DD-RSH-CAM gives Er_Dy in cubic Dy2O3 (space group #206) (on the 8a site with 6 O neighbours at a mean 2.28 Å) (remark: this charge state isn't settled) a distance between Er and its nearest neighbor O in the +2 charge state of 2.13 Å, an off-centre displacement of the Er atom at charge +2 of 0.34 Å, a distance between Er and its nearest neighbor O in the +1 charge state of 2.17 Å, an off-centre displacement of the Er atom at charge +1 of 0.13 Å, a distance between Er and its nearest neighbor O in the -2 charge state of 2.26 Å and an off-centre displacement of the Er atom at charge -2 of 0.21 Å.